According to rev-vdW-DF2, the reaction Al(N(CH3)2)2I* → Al(N(CH3)2)I* + N(CH3)2* on Al-terminated θ-CuAl2(001) (remark: this method missed its lab check) has a transition-state energy relative to the adsorbed reactant of 0.93 eV and an apparent activation barrier, referenced to the gas-phase reactant of -1.92 eV. At the harmonic transition-state theory on optB88-vdW//rev-vdW-DF2 level, the reaction CH3C(CH2)CH2* + O* → CH3C(CH)CH2* + OH* on Mo(321) (remark: the same calculation in rev-vdW-DF2 missed its lab check on barriers) shows a log10 of the forward rate constant in s⁻¹ at 200 °C, per site at unit coverages of -1.5, a log10 of the forward rate constant in s⁻¹ at 300 °C, per site at unit coverages of 0.9, a log10 of the forward rate constant in s⁻¹ at 400 °C, per site at unit coverages of 2.5 and a log10 k_b (s⁻¹ per site, unit coverages) at 300 °C of 5.4. According to RPBE//rev-vdW-DF2, Ni(cyclo[CCHCHCHCH])(NO) adsorbed on Ni-terminated δ-Ni2Si(100) (axes b < a < c) (remark: the same calculation in rev-vdW-DF2 missed its lab check) has a formation energy (reference states: Ni(s), CH4(g), NH3(g), H2O(g), H2(g)) of 9.29 eV. At the r2SCAN+rVV10 level, the removal of one surface atom as Cu(g) on initially clean Cu(110) after adsorption of 16.7 Cl atoms per nm² (0.72 nm² cell) (remark: not checked against measurements; a rebuilt layer, which a real surface needn't reach; an upper bound) shows a removal energy at the easiest site found, with any ligands taken from the surface of 4.06 eV. According to r2SCAN on r2SCAN+rVV10 geometries, a surface Ni atom (bonded to 8 Ni; level with the surface's top heavy atom; one of 16 alike) of Ni(100) (clean surface) has a Bader effective charge of nickel in the ground state of -0.01 e, a Bader charge on Ni in the core-hole state, including the charge of the hole of 0.13 e, a site-resolved Ni spin moment in the electronic ground state of 0.81 Bohr magnetons and a site-resolved Ni spin moment after core-hole creation of -0.02 Bohr magnetons. According to r2SCAN meta-GGA, borosilicate glass (4 B : 15 Si) with a single Zn interstitial (charge 0, mean over cells) (remark: not checked against measurements; the glass is a bond-switching model) has an E_m (10 Å, from lowest-energy site) of 1.00 eV. According to r2SCAN+rVV10, wurtzite GaN with Mg on 8.33% of the cation sites and Si on 8.33% of the cation sites (stress-free, one quasi-random Ga40Mg4Si4N48 cell, uniform polarization reversal through the layered hexagonal structure) (remark: this method missed its lab check; real films switch at far lower fields) has an intrinsic coercive field from the maximum slope of the switching path, forward of 42.1 MV/cm and an intrinsic coercive field for backward switching, from the steepest slope of the energy path of 43.0 MV/cm. According to r2SCAN meta-GGA, an O atom (bonded to 3 In at 2.04 to 2.06 Å) in amorphous In-Ga-Zn oxide (In:Ga:Zn = 10:1:1) (defect-free, quenched sample 4) (remark: such values missed their lab check; a learned potential made the glass) has a ¹⁷O NMR quadrupolar coupling parameter C_Q of 3.97 MHz and an asymmetry parameter of the nuclear quadrupole interaction of 0.68. According to r2SCAN + transition-state theory with r2SCAN vibrations, cubic PtAl (#198) (stoichiometric crystal) (remark: this method missed its lab check on diffusion in compounds; a lower path may exist) has a -d ln D/d(1/k_BT) at 300 °C, D being the net-transport (not tracer) diffusivity of Pt of 3.96 eV, a log10 D_Pt (cm²/s) at 100 °C, net transport, not tracer of -53.3, a log10 D_Pt (cm²/s) at 300 °C, net transport, not tracer of -34.6, a log10 D_Pt (cm²/s) at 400 °C, net transport, not tracer of -29.5, a pre-exponential factor of the net-transport (not tracer) diffusion coefficient of Pt of 1 cm²/s and an activation volume describing the pressure dependence of the net-transport, non-tracer diffusivity of Pt of 1.01 atomic volumes. According to GGA-PBEsol, the Sr2TiO4 member of the Ruddlesden-Popper homologous series ((001) film clamped to the lattice of SrVO3, space group I4/mmm, the ideal Ruddlesden-Popper cell's axes a ≤ b) (remark: not checked against measurements) has a unit-cell edge length a of 3.811 Å, a b-axis lattice constant of 3.811 Å, a unit cell parameter c of 12.634 Å, a unit-cell volume per formula unit (V/Z) of 91.72 Å³ and an average cation–anion–cation bond angle between linked octahedra of 180.0 °. At the HSE06 hybrid DFT level, wurtzite AlN alloyed with B and La at 12.5% and 12.5% of the cation sites, respectively (stress-free, one quasi-random Al36B6La6N48 cell) (remark: the same calculation in r2SCAN+rVV10 missed its lab check) shows an ε_∞,⊥ of 4.80 and an extraordinary component of the high-frequency dielectric tensor, E ∥ c of 4.90. At the PBE0-D3(BJ)//ωB97X-D3(BJ) level, gaseous SiHBr2I (name: dibromoiodosilane) shows an IP_vert of 9.73 eV and an AIE of 9.54 eV. According to r2SCAN+rVV10, erbium-doped AlN, rocksalt phase, doping level 16.7% of cation sites (stress-free, one quasi-random Al40Er8N48 cell) (remark: not checked against measurements) has a unit-cell edge length a of 4.218 Å. At the LAK ΔSCF on r2SCAN geometries level, an O atom (neighbours Ga at 1.85 Å (which has 4 O), Zn at 1.92 Å (4 O), In at 2.14 Å (5 O), Zn at 2.42 Å (3 O); 2.54 Å from the defect) at an O vacancy (charge 0; the missing O was bonded to 1 Ga and 2 Zn; nearest metals Zn at 1.7 Å, Ga at 1.9 Å, Zn at 2.5 Å, Zn at 3.3 Å and Ga at 3.8 Å) in amorphous InGaZnO4 of low density (5.53 g/cm³) (remark: not checked against measurements; a learned potential made the glass; it may ionize in a larger cell) shows an O 1s BE shift vs. mean O BE of the defect-free film of 0.20 eV. According to r2SCAN meta-GGA, a Zn atom (bonded to 4 O; 3.82 Å from the defect) at interstitial H (charge -1; as H on metal; nearest metals Zn at 1.7 Å, In at 1.9 Å, Zn at 2.6 Å, Zn at 2.8 Å and Zn at 3.2 Å) in a-InZnO (In:Zn = 1:3) (remark: not checked against measurements; a learned potential made the glass; usually not the lowest form at this charge; without the cell's charged background, about 0.2 eV higher per unit of positive charge; with the core hole its sign may differ) has an initial-state Zn 1s core-level shift (CLS) from the mean Zn binding energy in the defect-free film of -0.28 eV and a ΔE_B(Zn 1s, initial state) with respect to the same site in the defect-free cell of 0.01 eV. According to transition-state theory on optB88-vdW//r2SCAN+rVV10, the reaction O-H* + Ru(dmbd)(CO)3 → O-Ru(CO)3(dmbd·H)* (Ru(dmbd)(CO)3 = tricarbonyl(2,3-dimethylbutadiene)ruthenium) on β-Si3N4(0001) with surface group densities of 6.0 nm⁻² (OH) and 6.0 nm⁻² (NH) (1.50 nm² cell, gas at 10 Pa) (remark: r2SCAN+rVV10 missed its lab check on sticking probabilities; the product can fall back, so it assumes a further step that takes 1 s; the saddle may be that of another motion; the slab has a lower form) has a log10 of net reaction events per site per second at 150 °C, disregarding competing reactions of -9.1, a log10 of net reaction events per site per second at 250 °C, disregarding competing reactions of -10.3, a log10 of net reaction events per site per second at 350 °C, disregarding competing reactions of -11.1 and a log10 of net reaction events per site per second at 450 °C, disregarding competing reactions of -11.6. At the HSE06 hybrid DFT level, tetragonal (P42/nmc) Hf0.5Zr0.5O2 with N on 1.56% of the anion sites and F on 1.56% of the anion sites (stress-free, one quasi-random Hf16Zr16O62NF cell) (remark: not checked against measurements; the tetragonal cell is distorted, and is tetragonal only on average) shows a pseudocubic short-axis length of 5.092 Å, an intermediate pseudocubic lattice constant of 5.094 Å and a largest pseudocubic lattice parameter of 5.240 Å. At the r2SCAN-D4//ωB97X-D3(BJ) level, gaseous MgEtCl (name: chloro(ethyl)magnesium) (remark: not checked against measurements) shows an IP_vert of 8.91 eV, an AIE of 8.24 eV, an adiabatic electron affinity of 0.67 eV and an anion VDE of 1.19 eV. At the r2SCAN+rVV10 level, one He atom in SiO2 in non-crystalline form (at one cell's lowest site, centred 3.23 Å from the nearest atom of the undisturbed glass, closest contact He to O 3.23 Å) (remark: not checked against measurements; a learned potential made the glass) shows an energy of solution from the gas phase (negative if energetically favourable) of -0.04 eV and a vibrational zero-point contribution to the solution energy E_sol of 0.01 eV. According to r2SCAN meta-GGA, W_Sc at the Σ5 (210)[001] STGB in L1₂ Al3Sc (substituting on the most open Sc site, one solute atom per 1.12 nm²) (remark: not checked against measurements) has a segregation energy from substitutional solution in the Al3Sc bulk (negative when the solute is bound) of 0.30 eV. At the ωB97M-V//ωB97X-D3(BJ) level, the gas-phase dissociation NHEt → C2H5 + NH (parent molecule: ethylaminyl radical) (remark: not checked against measurements) shows a ΔE_diss(0 K) of 3.37 eV. According to PBE0-D3(BJ)//ωB97X-D3(BJ), the gas-phase DEA pathway of SiH3(SH) with SiH3⁻ as the ionic fragment and SH as the neutral fragment (remark: not checked against measurements) has a thermochemical threshold E_th(0 K) of 2.33 eV. At the r2SCAN+rVV10 level, an inhibitor layer of (3-aminopropyl)triethoxysilane (bound by APTES → SiC7H18NO2* + C2H5O*) on bare W(110) slab (1.48 nm² cell) (remark: this method missed its lab check on layers' densities and losses) shows a saturation coverage, until sites run out or further molecules gain over 2.2 eV less than the first of 1.3 molecules per nm². According to HSE06-D3(BJ)//r2SCAN+rVV10, MoCl5 adsorbed on a full inhibitor layer of 3-hexyne (bound by hexyne + H* → C6H11*; 2.7 per nm²) on amorphous MoO3 with an OH density of 4.1 nm⁻², as a model of native Mo oxide (1.46 nm² cell) (remark: not checked against measurements; one patch of a glass that a learned potential made) has a molecular E_ads, negative for exothermic adsorption of -0.68 eV. According to r2SCAN+rVV10, one adsorbed Ir atom at a close-packed step edge of Ir(100) (remark: this method missed its lab check on barriers) has a hop barrier on the terrace at the top of the step of 1.160 eV, a ledge diffusion barrier, hopping at the foot of the step of 1.104 eV, a downhill hopping barrier across the step, from the upper edge of 1.486 eV, an E_ES (hopping), descent saddle relative to terrace saddle of 0.330 eV, a step-descent barrier by exchange, from the upper step edge of 1.176 eV and an E_ES (exchange), descent saddle relative to terrace saddle of 0.020 eV. According to r2SCAN ΔSCF, a Zn atom (with a share of the trapped electrons; neighbours O at 2.07, 2.07 and 2.15 Å; nearest metal Ga at 2.39 Å; 3.21 Å from the defect) at an O vacancy holding one H (charge -1; as H on metal; the missing O was bonded to 2 Ga and 2 Zn; nearest metals Ga at 1.8 Å, Zn at 2.6 Å, Zn at 2.8 Å, Zn at 3.3 Å and Zn at 3.4 Å) in a-GaZnO (Ga:Zn = 1:2) (remark: not checked against measurements; a learned potential made the glass; metals trap two of the electrons, and in HSE06 such forms are almost never as stable as charge +1; includes a lasting rearrangement of the glass; without the cell's charged background, about 0.2 eV higher per unit of positive charge) has a Zn 2p BE shift vs. mean Zn BE of the defect-free film of -0.29 eV. According to HISS, molecular O2 trapped interstitially in an amorphous In/Ga/Zn oxide, In:Ga:Zn = 2:1:2 (at a site beside a void where it rests at charge 0 as a triplet O2 molecule, with O bonded to no metal, and O bonded to Zn at 2.44 Å) (remark: a learned potential made the glass; not checked against measurements, and a related check on crystals missed; one site in one model; includes a lasting rearrangement of the glass) has a trap depth E_c − E_t (0/2-) of 0.94 eV, a trap depth E_c − E_t (0/1-) of 1.21 eV and a trap depth E_c − E_t (1-/2-) of 0.67 eV. According to PBE0-D3(BJ)//ωB97X-D3(BJ), the gas-phase EI fragmentation pathway SnH2Cl2 + e⁻ → SnHCl2 + H⁺ + 2e⁻ (remark: not checked against measurements) has a thermochemical threshold E_th(0 K) of 16.54 eV. According to ωB97M(2)//PBE0-D3(BJ), the gas-phase reaction Ca(Me-amd)2 + H2O → Ca(OH)(Me-amd) + HMe-amd (Me-amd: N,N'-dimethylacetamidinato) (remark: not checked against measurements; the saddle lies below the separated products; the reactants first form a complex; the barrier from the reactants' complex may be much higher) has a one-step activation enthalpy at 298 K relative to the separated reactants of -62.1 kJ/mol. According to PBE0-D3(BJ)/SMD//B3LYP-D4, oxidation by aqueous HO2⁻ of the Ge–Ge bond in germanium modeled as a GeH(GeH3)F–GeH3 cluster (3 further explicit waters, etchant at 1 mol/L, multistep oxidation) (remark: this method missed its lab check; ωB97M-V's barriers for Ge and SiGe are far above those from measured etch rates) has a largest free energy barrier at 25 °C measured from the reactants or any preceding minimum of 69.1 kJ/mol and a common logarithm of the transition-state theory (TST) rate per bond per second in 1 molar etchant at 25 °C of 0.7. According to a collision-limit estimate on CCSD(T)//PBE0-D3(BJ), the gas-phase reaction CH2Cl2 → CHCl2 + H (remark: not checked against measurements) has a log₁₀ of the upper-bound high-pressure-limit rate coefficient in s⁻¹ at 200 °C of -27.3, a log₁₀ of the upper-bound high-pressure-limit rate coefficient in s⁻¹ at 300 °C of -19.6 and a log₁₀ of the upper-bound high-pressure-limit rate coefficient in s⁻¹ at 400 °C of -14.1. According to r2SCAN-D4//PBE0-D3(BJ), the gas-phase reaction GeBr4 + HF → GeFBr3 + HBr has a molar enthalpy of reaction, Δ_rH_m, at 298 K of 9.6 kJ/mol.